Y2Co5P2 in No. 123, ε_biax = -1.5% in the (001) plane
functional: PBEsol+DMFT
maximum PM-phase persistent d-shell moment: 0.418 μ_B
highest instantaneous on-site magnetic moment of the d electrons: 1.454 μ_B
quasiparticle mass renormalisation: 1.531

RuFe2Al3 in P4/mmm
functional: PBEsol+DMFT
maximum PM-phase persistent d-shell moment: 0.687 μ_B
highest instantaneous on-site magnetic moment of the d electrons: 1.780 μ_B
quasiparticle mass renormalisation: 1.760

HfTiVTe6 in No. 156, ε_biax = -1.6% in the (0001) plane
functional: PBEsol+DMFT
maximum PM-phase persistent d-shell moment: 1.429 μ_B
highest instantaneous on-site magnetic moment of the d electrons: 2.282 μ_B
quasiparticle mass renormalisation: 2.035

FeCo7 in No. 225, ε_biax = -2% in the (001) plane
functional: PBEsol+DMFT
maximum PM-phase persistent d-shell moment: 1.637 μ_B
highest instantaneous on-site magnetic moment of the d electrons: 2.284 μ_B
quasiparticle mass renormalisation: 2.246

MoAg7 in I4/mmm
functional: PBEsol+DMFT
remark: not the ground state
maximum PM-phase persistent d-shell moment: 3.309 μ_B
highest instantaneous on-site magnetic moment of the d electrons: 3.560 μ_B

CoPtSe4 in No. 13
functional: PBEsol+DMFT
maximum PM-phase persistent d-shell moment: 0.075 μ_B
highest instantaneous on-site magnetic moment of the d electrons: 1.341 μ_B
quasiparticle mass renormalisation: 1.109

Mn2Ni4SiGe in P4/mmm
functional: PBEsol+DMFT
maximum PM-phase persistent d-shell moment: 3.291 μ_B
highest instantaneous on-site magnetic moment of the d electrons: 3.491 μ_B

ReMoP2 in No. 194
functional: PBEsol+DMFT
maximum PM-phase persistent d-shell moment: 0.000 μ_B
highest instantaneous on-site magnetic moment of the d electrons: 1.712 μ_B
quasiparticle mass renormalisation: 1.031